First-principles data

BaLaCu10 (space group Pmmm)
functional: r2SCAN
smallest principal value of the plasma frequency tensor: 3.39 eV
ωp (maximum over directions): 5.44 eV
unscreened plasma frequency along a: 5.44 eV
plasma energy along the b direction: 3.57 eV
c-axis plasma frequency: 3.39 eV
Fermi velocity (RMS average): 4.80 10⁵ m/s

intermetallic CsTlPb (space group Cm)
functional: PBEsol
smallest principal value of the plasma frequency tensor: 0.48 eV
ωp (maximum over directions): 4.94 eV
unscreened plasma frequency along a: 0.72 eV
plasma energy along the b direction: 4.94 eV
c-axis plasma frequency: 1.06 eV
Fermi velocity (RMS average): 6.00 10⁵ m/s

intermetallic Sr3YIr8 (space group P-4m2)
functional: r2SCAN
smallest principal value of the plasma frequency tensor: 2.07 eV
ωp (maximum over directions): 2.24 eV
unscreened plasma frequency along a: 2.24 eV
plasma energy along the b direction: 2.24 eV
c-axis plasma frequency: 2.07 eV
Fermi velocity (RMS average): 2.28 10⁵ m/s